First-principles data

Ge3SiC2 (P3m1) by GGA-PBEsol → density of states within about 0.2 eV of the Fermi energy 0.297 states/eV per atom
orthorhombic HfN₃VZr (Imm2, #44) by GGA-PBEsol → density of states within about 0.2 eV of the Fermi energy 0.471 states/eV per atom, spin polarization near the Fermi level 19.77 %, max. atomic spin moment ms 1.110 μB
face-centered cubic Pd by r²SCAN+rVV10 → density of states within about 0.2 eV of the Fermi energy 2.037 states/eV per atom, average electron speed at the Fermi level 2.972 10⁵ m/s
rhombohedral HfN₂V (R3̄m, #166) by TPSS → density of states within about 0.2 eV of the Fermi energy 0.477 states/eV per atom, average electron speed at the Fermi level 4.305 10⁵ m/s
rhombohedral CNTi₂ (R3̄m, #166), lattice parameters set to Hf₂CN values by r2SCAN meta-GGA → density of states within about 0.2 eV of the Fermi energy 0.438 states/eV per atom, average electron speed at the Fermi level 4.734 10⁵ m/s
rhombohedral N₅Ti₄V (R3̄m, #166) by rVV10 → density of states within about 0.2 eV of the Fermi energy 0.459 states/eV per atom
orthorhombic CuGaO₂ (Cmmm, #65) by vdW-DF-cx (remark: doubtful) → density of states within about 0.2 eV of the Fermi energy 0.243 states/eV per atom
TiTaNbC3 (P3m1), +2.25% biaxial strain in the (10-10) plane, other dimensions held by GGA-PBE → density of states within about 0.2 eV of the Fermi energy 0.330 states/eV per atom
NbTe₂, nanosheet, lattice parameters set to MoTe₂ values by GGA-PBEsol → density of states within about 0.2 eV of the Fermi energy 1.255 states/eV per atom
tetragonal CdCu₂MgO₄ (P4mm, #99), under an applied pressure of 7.5 GPa by DFT-LDA → density of states within about 0.2 eV of the Fermi energy 0.281 states/eV per atom
NbTe₄W, nanosheet, +1% in-plane biaxial strain by r2SCAN meta-GGA → density of states within about 0.2 eV of the Fermi energy 0.394 states/eV per atom, energy relative to the unstrained structure 2.289 meV atom⁻¹, mean in-plane stress (σxx + σyy)/2 (negative in compression) 1.009 N/m
cubic AlCoCu (F4̄3m, #216) by DFT-LDA → density of states within about 0.2 eV of the Fermi energy 0.795 states/eV per atom, average electron speed at the Fermi level 3.171 10⁵ m/s
hexagonal B₂Nb, uniaxially strained by +1% along [11̄00] by SCAN → density of states within about 0.2 eV of the Fermi energy 0.331 states/eV per atom, average electron speed at the Fermi level 8.365 10⁵ m/s, energy relative to the unstrained structure 1.601 meV atom⁻¹, σ_uniaxial (tensile > 0) 5.262 GPa
orthorhombic MoO₆Te (Pmm2, #25), under an applied pressure of 3 GPa by DFT-LDA (remark: doubtful) → density of states within about 0.2 eV of the Fermi energy 0.153 states/eV per atom
Li3Pb (Fm-3m) by revTPSS → density of states within about 0.2 eV of the Fermi energy 0.323 states/eV per atom, average electron speed at the Fermi level 8.359 10⁵ m/s
hexagonal N₃NbTaV (P6̄, #174), -4.5% equibiaxial strain in (0001), other strain components zero by GGA-PBE (remark: doubtful: the k-mesh, or the interpolation on it, may be too coarse) → density of states within about 0.2 eV of the Fermi energy 0.196 states/eV per atom
tetragonal BiGaGeSe₄ (I4̄m2, #119), lattice parameters set to GeBiSbSe₄ values by GGA-PBE (remark: doubtful) → density of states within about 0.2 eV of the Fermi energy 0.193 states/eV per atom
orthorhombic Cu₅NiSn₂ (Pmm2, #25), uniaxially strained by +2.4% along [001] by r2SCAN meta-GGA → density of states within about 0.2 eV of the Fermi energy 0.327 states/eV per atom, σ_uniaxial (tensile > 0) 2.269 GPa
LiAg2Al (P4/mmm), +1.5% biaxial strain in the (001) plane, other dimensions held by BLYP → density of states within about 0.2 eV of the Fermi energy 0.292 states/eV per atom, average electron speed at the Fermi level 11.11 10⁵ m/s, energy relative to the unstrained structure 2.451 meV atom⁻¹, mean in-plane normal stress in the tension-positive convention 1.528 GPa
trigonal ordered Ta₀.₂₅Nb₀.₇₅P (P3m1, #156) by GGA-PBEsol (remark: doubtful) → density of states within about 0.2 eV of the Fermi energy 0.400 states/eV per atom
NbMoCu6 (P-6m2), at 4 GPa by r2SCAN meta-GGA → density of states within about 0.2 eV of the Fermi energy 0.824 states/eV per atom
trigonal GeSSe (P3̄m1, #164) by PBE+D3(BJ) → density of states within about 0.2 eV of the Fermi energy 0.203 states/eV per atom, G_Hill 20.55 GPa, polycrystalline Young's modulus (Hill) 52.46 GPa, elastic stiffness constant C11 122.3 GPa, elastic stiffness constant C12 49.38 GPa, elastic stiffness constant C13 15.19 GPa
cubic InPt₃ (Pm3̄m, #221), lattice parameters set to Ag₃In values by GGA-PBE → density of states within about 0.2 eV of the Fermi energy 0.869 states/eV per atom, average electron speed at the Fermi level 3.503 10⁵ m/s
cubic Au₄BiPb (F4̄3m, #216), (001)-plane biaxial strain: -1.6% by GGA-PBEsol → density of states within about 0.2 eV of the Fermi energy 0.355 states/eV per atom